First-principles data

Formula & Space group & Method & Result \\
\hline
silicon disulfide (SiS2) & I212121 & r²SCAN shifted to the HSE06 gap & static index of refraction (electronic only) 2.28; electronic part of the relative permittivity (εel) 5.20; n(589 nm) 2.37; Δn (long-wavelength limit) 0.069; birefringence Δn at 589 nm 0.079; constringence 21 \\
boron trichloride (BCl3) & P63/m & r²SCAN+rVV10 shifted to the HSE06 gap & static index of refraction (electronic only) 1.66; electronic part of the relative permittivity (εel) 2.77; n(589 nm) 1.68; Δn (long-wavelength limit) 0.185; birefringence Δn at 589 nm 0.198; constringence 46 \\
C28H26N4S4 & P-1 & r²SCAN+rVV10 shifted to the HSE06 gap & static index of refraction (electronic only) 2.73; electronic part of the relative permittivity (εel) 7.44; Δn (long-wavelength limit) 2.314; birefringence Δn at 589 nm 2.014; threshold energy for direct absorption of 1 per micrometer 1.21 eV; calculated absorption threshold measured from the band-gap energy 0.01 eV \\
C8H6Br2Cu2N4 & P21/c & r²SCAN+rVV10 shifted to the HSE06 gap & static index of refraction (electronic only) 2.28; electronic part of the relative permittivity (εel) 5.19; n(589 nm) 2.76; Δn (long-wavelength limit) 0.589; birefringence Δn at 589 nm 1.331; threshold energy for direct absorption of 1 per micrometer 1.79 eV \\